Calculated properties

revTPSS predicts that Pb2CoZnO4 (P4/mmm) has a DOS within ~0.2 eV of E$_{F}$ of 0.417 states/eV per atom, a spin polarization P close to the Fermi level of -61.48 % and a largest single-site spin moment (m$_{max}$) of 1.709 Bohr magnetons.